Simulation summary

[LAK on r2SCAN geometries] a-InGaZnO (In:Ga:Zn = 2:1:2), O atom (bonded to 3 In and 1 Zn; 3.34 Å from the defect) at interstitial H (charge -1; as a hydroxyl; nearest metals Zn at 2.4 Å, Zn at 2.4 Å, Zn at 2.6 Å, In at 2.9 Å and In at 3.0 Å) (remark: such values missed their lab check; a learned potential made the glass; it may ionize in a larger cell; metals trap two of the electrons, and in HSE06 such forms are almost never as stable as charge +1; includes a lasting rearrangement of the glass): C_Q(¹⁷O) = -2.00 MHz
[DFT-r2SCAN] diffusion of the Rh vacancy along the coincidence interface of RhAl(110) with O-terminated α-quartz SiO2(0001), commensurate 10:6 interface supercell, rotated 0°, SiO2 strained 0.9%/-1.1% (remark: this method missed its lab check; an idealized interface; metastable, as the host can rebuild around the defect): E_segr vs the same defect in bulk RhAl (<0 = bound) = -1.70 eV